DFT results

Calculations on the recoil ejection of Cl from the surface of hydroxylated monoclinic HfO2(001), with 7.6 bridging OH per nm², then modified (added HCl: 0.9 per nm²) (kick along the outward normal to the Cl atom, which has 1 Cl-Hf bond to the surface and is outermost, 1.06 nm² cell at 0 K, one trajectory after a recoil of 6.365 eV) with r2SCAN molecular dynamics yield a force pulling the Cl back (at 8.8 fs) of 1.44 eV/Å, a force pulling the Cl back (at 17.8 fs) of 1.52 eV/Å, a force pulling the Cl back (at 28.3 fs) of 1.23 eV/Å, a force pulling the Cl back (at 38.8 fs) of 0.98 eV/Å and a force pulling the Cl back (at 50.8 fs) of 0.78 eV/Å. Calculations on the recoil ejection of Cl from the surface of Mo(110), with half a layer of O in threefold hollows (2×1), then modified (added Cl: 7.2 per nm²) (individual trajectory of chlorine recoiling perpendicularly outward from the very top of the slab, initial kinetic energy 3.317 eV, 3 Cl–Mo bonds to the surface, 0 K, 1.12 nm² cell) with r2SCAN molecular dynamics (remark: the fragment may still share charge with the slab where its flight was stopped) yield a force pulling the Cl back (at 13.99 fs) of 1.52 eV/Å, a force pulling the Cl back (at 26.3 fs) of 1.43 eV/Å, a force pulling the Cl back (at 43.5 fs) of 1.07 eV/Å, a force pulling the Cl back (at 64.5 fs) of 0.67 eV/Å and a force pulling the Cl back (at 85.5 fs) of 0.33 eV/Å.